DFT results

CH7Ga3O (P-1) by HSE06+D3(BJ) => calculated smallest direct gap 3.753 eV
MgGa3 (Pm-3m, no. 221) by DFT (r2SCAN) => density of states within about 0.2 eV of the Fermi level 0.327 states/eV per atom
Sn6NO (R-3) by DFT-PBEsol => density 7.293 g/cm³, mean distance to the nearest neighbour 2.426 Å, lattice constant a 5.801 Å, lattice constant c 17.40 Å, mean distance from the Sn site to its 2 nearest neighbours 2.446 Å
Sc6SnTe4S (C2/m, no. 12) by DFT (r2SCAN) => density of states within about 0.4 eV of the Fermi level 0.535 states/eV per atom
Cr4NiGaC2 (P-6m2, no. 187) by MN12-L => density of states within about 0.2 eV of the Fermi level 0.860 states/eV per atom
CsScS2 (P63/mmc, no. 194) by r²SCAN+SOC => hole mass (harmonic mean over directions) 0.681 m_e
Ta2Sb2SO (P-1, no. 2) by DFT-PBEsol => density of states within about 0.4 eV of the Fermi level 0.468 states/eV per atom
Mn2ClI5 (Amm2, no. 38) by r²SCAN+rVV10 => net moment 1.00 μB per atom
SnSi3C2Ge2 (Cm, no. 8), P = 1.5 GPa by DFT-PBEsol => density of states within about 0.2 eV of the Fermi level 0.237 states/eV per atom
SrTa4O11 (P6322, no. 182), -1% axial strain in the [1-100] direction by hybrid DFT (HSE06) => calculated smallest direct gap 5.187 eV
SnGeSeTe (R3m, no. 160) by DFT (LDA) (remark: doubtful: it includes the strain energy of another functional's geometry) => energy of formation -0.23 eV per atom
Mn2Co5Pt (P4mm, no. 99) by DFT (LDA) (remark: doubtful: it includes the strain energy of another functional's geometry) => energy of formation 0.16 eV per atom
Au3Sn (Pmmn, no. 59) by BLYP => density of states within about 0.2 eV of the Fermi level 0.236 states/eV per atom
HfTi2SiC4 (P3m1) by LAK => volume 13.4 Å³ per atom
ZrPt2S3Se3 (P3m1) by vdW-DF-C09 => energy of formation -0.78 eV per atom
Ir2Pt2Ni3Al7 (P4/mmm) by DFT (r2SCAN) => bulk modulus 205 GPa
Lu2InGa (P4/mmm) by DFT (r2SCAN) (remark: doubtful) => density of states within about 0.2 eV of the Fermi level 0.509 states/eV per atom, mean Fermi velocity 5.177 10⁵ m/s
HfZrNi2Au (Cmmm, no. 65), +2% equibiaxial strain in (001), other strain components zero by DFT-PBEsol (remark: doubtful) => density of states within about 0.2 eV of the Fermi level 0.616 states/eV per atom
CdHg2ZnS4 (P3m1, no. 156) by AM05 => bulk modulus 61 GPa
BaMg2Au2 (I4/mmm, no. 139), -0.75% axial strain in the [001] direction by PET-OMAD-S (machine-learned potential) => volume 24.4 Å³ per atom
Sb3AuO6 (P2/m) by MACE-MPA-0 (machine-learned potential) (remark: without LO-TO splitting) => top optical phonon 530 cm⁻¹
Pb3Mg3S2Se4 (P-3m1, no. 164) by HSE12s => calculated smallest direct gap 1.305 eV
Ag5Pd3Al (Imm2, no. 44) by DFT (LDA) => density of states within about 0.2 eV of the Fermi level 0.297 states/eV per atom
NiIn2O4 (Fd-3m), no spin by MVS => density of states within about 0.4 eV of the Fermi level 1.185 states/eV per atom